Simulation summary

cadmium magnesium zinc telluride (Cd2Mg5ZnTe8) (Amm2, #38) by DFT (r2SCAN) → hole mass (harmonic mean over directions) 0.367 m_e, energy of mixing from CdZn3Te4 and CdMg3Te4 in the Pmm2 structure 5.091 meV/atom
palladium gallium fluoride (PdGaF6) (P-1, #2), neutral F-site vacancy (VF) (site 2 of 3), 32-atom cell by HISS → density of states within about 0.4 eV of the Fermi level 0.291 states/eV per atom
BaMgAu2Ga (I-4m2), In substituting for Au, 1 in 10 by optB86b-vdW → density of states within about 0.4 eV of the Fermi level 0.544 states/eV per atom
Mg2CoWO6 (R3), neutral W vacancy, 40-atom cell by PBEsol+SOC → net spin moment of the cell 11.98 μB, largest spin moment on one atom 2.573 μB, largest orbital moment on one atom, in size 0.176 μB